Ta3Nb2Te4 (Cm) was studied in PBEsol, where its S-wave velocity of the polycrystalline material equals 2.008 km s⁻¹ and its θ_D from elastic constants equals 242.0 K.
Within MS-PBEl, P_O (site 2 of 3) in Ba2 F4 O3 W1 (No. 9) (substituted fraction x = 1/12) (remark: doubtful) is found to have a calculated largest energy gap near the Fermi level of 1.379 eV.
Within LDA, a 2D sheet of Pt3 S2 Se6 V1 (No. 6) (1L nanosheet) is found to have an electron affinity (EA) of 5.17 eV.
Cu1 Ni1 Si1 Sr1(11-20) surface (No. 187) (8.1 Å slab) was studied in PBEsol, where its surface energy equals 1.28 J/m².
Within MS-B86bl, Ni2 Zn3 Zr1 (No. 191) is found to have a near-Fermi-level density of states (DOS, window half-width ≈ 0.4 eV) of 0.566 states/eV per atom.
Within r2SCAN, SnSSe (R3m) is found to have a lattice constant a of 7.566 Å and a c lattice constant of 18.48 Å.
Within HSE06, the (100) surface of Ba4SbTe2Cl (I4/mmm) (13.7 Å film) is found to have an IP of 3.57 eV.
Within HSE06, Cu1 P1 V6 (No. 143) is found to have a calculated band gap of 0.00 eV.
Within TM, the (110) surface of SrCO3 (Ama2) (10.7 Å film) (remark: doubtful: it includes the strain energy of another functional's geometry) is found to have a surface energy of 0.33 J/m².
güggenite (MgCu2O3) was studied in LDA (remark: doubtful: the cell isn't fully relaxed), where its near-Fermi-level density of states (DOS, window half-width ≈ 0.4 eV) equals 0.344 states/eV per atom.
Within HSE06, Al3 Nb1 Pd2(101) surface (No. 123) (14.1 Å slab) (remark: doubtful: it includes the strain energy of another functional's geometry) is found to have a surface energy of 1.90 J/m².
Pb_Mg in Mg1 Rh1 Zr1 (No. 129) (substituted fraction x = 1/18) was studied in PBEsol, where its energy of substitution equals 0.33 eV.